Crystal & System & Method & Remark & Minimum energy thermochemically required for the reaction at 0 K [eV] \\
\hline
e + W(CO)$_{3}$ → CO + W(CO)$_{2}$+ + 2e (dissociative ionization, gas phase) & - & B2GP-PLYP-D3(BJ)//ωB97X-D3(BJ) & not checked against measurements; a ground state's spin is unsure & 10.51 \\
reaction ZrH$_{2}$F$_{2}$(g) + e⁻ → ZrH$_{2}$F⁺(g) + F(g) + 2e⁻ & - & PBE0-D3(BJ)//ωB97X-D3(BJ) & not checked against measurements & 14.31 \\
dissociative electron ionisation of an isolated SiOF molecule giving neutral SiF, O⁺ and 2 outgoing electrons & - & B2GP-PLYP-D3(BJ)//ωB97X-D3(BJ) & not checked against measurements & 19.30 \\
reaction TiCl(NH$_{2}$)$_{3}$(g) + e⁻ → TiCl(NH$_{2}$)$_{2}$(g) + NH$_{2}$⁺(g) + 2e⁻ & - & B2GP-PLYP-D3(BJ)//ωB97X-D3(BJ) & not checked against measurements & 14.74 \\
gas-phase dissociative ionization e⁻ + GeMe3(acac) → GeMe2(acac) + CH3⁺ + 2 e⁻ & acac: acetylacetonato & B2GP-PLYP-D3(BJ)//ωB97X-D3(BJ) & not checked against measurements & 12.24 \\
gas-phase dissociative electron attachment e⁻ + HfMeF → HfF⁻ + CH3 & - & CCSD(T)//ωB97X-D3(BJ) & not checked against measurements; the spin-orbit correction may lower a closed shell slightly too much & 2.82 \\
the gas-phase dissociative ionization e⁻ + TeHCl → TeH⁺ + Cl + 2 e⁻ & - & CCSD(T)//ωB97X-D3(BJ) & not checked against measurements & 11.44 \\
the gas-phase dissociative ionization e⁻ + WCl5(C2H4) → WCl4(C2H4) + Cl⁺ + 2 e⁻ & - & ωB97M-V//ωB97X-D3(BJ) & not checked against measurements; a ground state's spin is unsure & 15.56 \\
fragmentation of a free Y(OH) molecule into Y⁺ + OH⁻ by inelastic electron scattering & - & r²SCAN-D4//ωB97X-D3(BJ) & not checked against measurements; a ground state's spin is unsure & 9.83 \\
gas-phase dissociative ionization e⁻ + Et2S2 → CH3CH2SSCH2CH2 + H⁺ + 2 e⁻ & parent molecule: diethyl disulfide & r²SCAN-D4//ωB97X-D3(BJ) & not checked against measurements & 17.62 \\
e + ZrF$_{2}$(OH)$_{2}$ → OH + ZrF$_{2}$(OH)+ + 2e (dissociative ionization, gas phase) & - & r²SCAN-D4//ωB97X-D3(BJ) & not checked against measurements & 12.65 \\
gas-phase dissociative electron attachment e⁻ + 4-CF3C6H4NH2 → C7H5F3N⁻ (SMILES [NH]c1ccc(C(F)(F)F)cc1) + H & parent molecule: 4-(trifluoromethyl)aniline & r²SCAN-D4//ωB97X-D3(BJ) & not checked against measurements & 1.64 \\
gas-phase dissociative ionization e⁻ + nHexNH2 → CH3CH2CH2CH2CH2CH2⁺ (rearranged) + NH2 + 2 e⁻ & parent molecule: hexylamine & B2GP-PLYP-D3(BJ)//ωB97X-D3(BJ) & this method's mean absolute error is over its lab check's limit & 10.36 \\
gas-phase dissociative electron attachment e⁻ + SiMe(OMe) → Si(OMe) + CH3⁻ & - & CCSD(T)//ωB97X-D3(BJ) & not checked against measurements & 3.09 \\
gas-phase dissociative electron attachment e⁻ + SiCl2(NMe2) → SiCl(NMe2)⁻ + Cl & - & PBE0-D3(BJ)//ωB97X-D3(BJ) & not checked against measurements & 2.51 \\
gas-phase dissociative ionization e⁻ + MoCl(NCMe) → MoCl + MeCN⁺ + 2 e⁻ & NCMe: acetonitrile & r²SCAN-D4//ωB97X-D3(BJ) & not checked against measurements; a ground state's spin is unsure & 13.20 \\
the gas-phase ion-pair formation e⁻ + W(vinyl)Cl5 → W(vinyl)Cl4⁺ + Cl⁻ + e⁻ & - & PBE0-D3(BJ)//ωB97X-D3(BJ) & not checked against measurements & 6.50 \\
gas-phase DEA reaction WOBr$_{2}$ + e⁻ → WOBr⁻ + Br & - & ωB97M-V//ωB97X-D3(BJ) & not checked against measurements; a ground state's spin is unsure & 2.00 \\
gas-phase ion-pair formation e⁻ + ZnCl(iPr-amd) → ZnCl⁻ + iPr-amd⁺ (rearranged) + e⁻ & iPr-amd: N,N'-diisopropylacetamidinato & ωB97M-V//ωB97X-D3(BJ) & not checked against measurements & 7.15 \\
dissociative electron ionisation of an isolated MoCl$_{3}$I molecule giving neutral MoCl$_{2}$I, Cl⁺ and 2 outgoing electrons & - & PBE0-D3(BJ)//ωB97X-D3(BJ) & not checked against measurements & 16.45 \\
gas-phase dissociative electron attachment e⁻ + SiF3(OPh) → SiF2(OPh) + F⁻ & - & r²SCAN-D4//ωB97X-D3(BJ) & not checked against measurements & 3.56 \\
electron-attachment-induced cleavage of vapor-phase LaOF into neutral LaF and the atomic oxygen anion & - & B2GP-PLYP-D3(BJ)//ωB97X-D3(BJ) & not checked against measurements & 5.89 \\
gas-phase ion-pair formation e⁻ + MoMe(CO)2 → MoMe(CO)⁻ + CO⁺ + e⁻ & - & B2GP-PLYP-D3(BJ)//ωB97X-D3(BJ) & not checked against measurements; a ground state's spin is unsure & 15.29 \\
gas-phase ion-pair dissociation e⁻ + SbFCl$_{2}$ → SbFCl⁺ + Cl⁻ + e⁻ & - & B2GP-PLYP-D3(BJ)//ωB97X-D3(BJ) & not checked against measurements & 8.36 \\
the gas-phase dissociative ionization e⁻ + ZnEt(SMe) → Zn(SMe) + C2H5⁺ + 2 e⁻ & - & CCSD(T)//ωB97X-D3(BJ) & not checked against measurements & 11.06 \\
gas-phase dissociative electron attachment e⁻ + Ni(acac)2 → Ni(acac) + acac⁻ & acac: acetylacetonato & r²SCAN-D4//ωB97X-D3(BJ) & not checked against measurements; a ground state's spin is unsure & 1.40 \\
electron-attachment-induced cleavage of vapor-phase HfF$_{3}$(NH$_{3}$) into neutral HfF$_{2}$(NH$_{3}$) and the atomic fluorine anion & - & ωB97M-V//ωB97X-D3(BJ) & not checked against measurements; the spin-orbit correction may lower a closed shell slightly too much & 3.28 \\
reaction NbOF$_{2}$(g) + e⁻ → NbF$_{2}$⁺(g) + O(g) + 2e⁻ & - & CCSD(T)//ωB97X-D3(BJ) & not checked against measurements; some of this molecule's thresholds have a large triples correction & 15.49 \\
ion-pair process e⁻ + Si(CF$_{3}$)Cl$_{3}$ → [SiCl$_{3}$]⁻ + [CF$_{3}$]⁺ + e⁻ (gas phase) & - & CCSD(T)//ωB97X-D3(BJ) & not checked against measurements & 9.79 \\
the gas-phase dissociative ionization e⁻ + SiH3(iPr) → SiH3 + iPr⁺ + 2 e⁻ & - & r²SCAN-D4//ωB97X-D3(BJ) & not checked against measurements & 10.47 \\
the gas-phase dissociative ionization e⁻ + AsH2(vinyl) → AsH(vinyl)⁺ + H + 2 e⁻ & - & PBE0-D3(BJ)//ωB97X-D3(BJ) & not checked against measurements & 11.01 \\
gas-phase dissociative ionization e⁻ + GaMe(NCO) → GaMe + NCO⁺ + 2 e⁻ & - & r²SCAN-D4//ωB97X-D3(BJ) & not checked against measurements & 14.75 \\